Formula	Space group	Case	Method	Remark	Result
Rh₃InPbS₂	#166	r2SCAN lattice parameters and atomic positions	LAK + Boltzmann transport with a constant relaxation time	the same calculation in r2SCAN missed its lab check on Hall coefficients for a constant mean free path; a component's sign depends on the scattering that is assumed; so anisotropic that a polycrystal's value can lie far from the mean	ordinary Hall effect (OHE) coefficient in a weak a-axis magnetic field at 295 K (negative for electrons) 40.3 ×10⁻¹⁰ m³/C; ordinary Hall coefficient R_0 in the low-field limit (T = 295 K, H ∥ c, negative for electrons) 18.4 ×10⁻¹⁰ m³/C; low-field ordinary Hall constant at 295 K, averaged over field directions (positive if hole-like) 33.0 ×10⁻¹⁰ m³/C
A15 Mo₃Al	-	r2SCAN lattice parameters and atomic positions	LAK + Boltzmann transport with a constant relaxation time	the same calculation in r2SCAN missed its lab check on Hall coefficients for a constant mean free path; the mean Hall coefficient's sign depends on the scattering that is assumed	ordinary Hall coefficient for ω_cτ ≪ 1 at 295 K (R_H < 0 for electrons) -0.346 ×10⁻¹⁰ m³/C